We ran r2SCAN meta-GGA on BaCoNiAs2 (No. 119) (remark: metallic, and in good metals electrons carry most of the heat) and found that its B/G is 1.90, its P-wave velocity V_P is 4.28 km s⁻¹, its transverse speed of sound is 2.38 km s⁻¹, its mean acoustic wave velocity is 2.65 km s⁻¹, its Debye temperature T_D is 291 K and its amorphous limit of the lattice thermal conductivity is 0.68 W m⁻¹ K⁻¹.
We ran r2SCAN meta-GGA on K7BaY2B15O30 (No. 155) and found that its B/G is 4.50, its P-wave velocity V_P is 5.18 km s⁻¹, its transverse speed of sound is 2.14 km s⁻¹, its mean acoustic wave velocity is 2.43 km s⁻¹, its Debye temperature T_D is 299 K and its amorphous limit of the lattice thermal conductivity is 0.90 W m⁻¹ K⁻¹.
We ran r2SCAN meta-GGA on MgHf2Ni9 (No. 123) (remark: metallic, and in good metals electrons carry most of the heat) and found that its B/G is 1.96, its P-wave velocity V_P is 5.44 km s⁻¹, its transverse speed of sound is 2.99 km s⁻¹, its mean acoustic wave velocity is 3.34 km s⁻¹, its Debye temperature T_D is 430 K and its amorphous limit of the lattice thermal conductivity is 1.2 W m⁻¹ K⁻¹.
We ran r2SCAN meta-GGA on Zr5CoBi3 (No. 193) (remark: metallic, and in good metals electrons carry most of the heat) and found that its B/G is 1.82, its P-wave velocity V_P is 4.37 km s⁻¹, its transverse speed of sound is 2.46 km s⁻¹, its mean acoustic wave velocity is 2.74 km s⁻¹, its Debye temperature T_D is 291 K and its amorphous limit of the lattice thermal conductivity is 0.66 W m⁻¹ K⁻¹.
We ran r2SCAN meta-GGA on BaSiF6 (R-3m) and found that its B/G is 2.17, its P-wave velocity V_P is 4.76 km s⁻¹, its transverse speed of sound is 2.54 km s⁻¹, its mean acoustic wave velocity is 2.84 km s⁻¹, its Debye temperature T_D is 359 K and its amorphous limit of the lattice thermal conductivity is 0.99 W m⁻¹ K⁻¹.
When TiFe4In (No. 216) is calculated with r2SCAN meta-GGA (remark: metallic, and in good metals electrons carry most of the heat), the B/G is 1.52, the P-wave velocity V_P is 5.48 km s⁻¹, the transverse speed of sound is 3.24 km s⁻¹, the mean acoustic wave velocity is 3.59 km s⁻¹, the Debye temperature T_D is 446 K and the amorphous limit of the lattice thermal conductivity is 1.2 W m⁻¹ K⁻¹.
When Yb(H2SO4)2(HSO4)2 (P-1) is calculated with r²SCAN+rVV10, the B/G is 1.92, the P-wave velocity V_P is 3.28 km s⁻¹, the transverse speed of sound is 1.82 km s⁻¹, the mean acoustic wave velocity is 2.02 km s⁻¹, the Debye temperature T_D is 265 K and the amorphous limit of the lattice thermal conductivity is 0.74 W m⁻¹ K⁻¹.
We ran r2SCAN meta-GGA on Hf2ZrSi2 (No. 127) (remark: metallic, and in good metals electrons carry most of the heat) and found that its B/G is 1.45, its P-wave velocity V_P is 5.48 km s⁻¹, its transverse speed of sound is 3.28 km s⁻¹, its mean acoustic wave velocity is 3.63 km s⁻¹, its Debye temperature T_D is 411 K and its amorphous limit of the lattice thermal conductivity is 0.97 W m⁻¹ K⁻¹.
When La2FeIr4P3 (No. 115) is calculated with r2SCAN meta-GGA (remark: metallic, and in good metals electrons carry most of the heat), the B/G is 2.03, the P-wave velocity V_P is 5.14 km s⁻¹, the transverse speed of sound is 2.80 km s⁻¹, the mean acoustic wave velocity is 3.12 km s⁻¹, the Debye temperature T_D is 361 K and the amorphous limit of the lattice thermal conductivity is 0.90 W m⁻¹ K⁻¹.
When Zr2RuAl3 (No. 194) is calculated with r2SCAN meta-GGA (remark: metallic, and in good metals electrons carry most of the heat), the B/G is 1.56, the P-wave velocity V_P is 6.76 km s⁻¹, the transverse speed of sound is 3.97 km s⁻¹, the mean acoustic wave velocity is 4.40 km s⁻¹, the Debye temperature T_D is 509 K and the amorphous limit of the lattice thermal conductivity is 1.2 W m⁻¹ K⁻¹.
We ran r2SCAN meta-GGA on NbAlB3 (No. 63) (remark: metallic, and in good metals electrons carry most of the heat) and found that its B/G is 1.58, its P-wave velocity V_P is 8.96 km s⁻¹, its transverse speed of sound is 5.25 km s⁻¹, its mean acoustic wave velocity is 5.82 km s⁻¹, its Debye temperature T_D is 818 K and its amorphous limit of the lattice thermal conductivity is 2.4 W m⁻¹ K⁻¹.
We ran r2SCAN meta-GGA on AgBSe2 (No. 33) and found that its B/G is 3.13, its P-wave velocity V_P is 4.35 km s⁻¹, its transverse speed of sound is 2.06 km s⁻¹, its mean acoustic wave velocity is 2.32 km s⁻¹, its Debye temperature T_D is 257 K and its amorphous limit of the lattice thermal conductivity is 0.65 W m⁻¹ K⁻¹.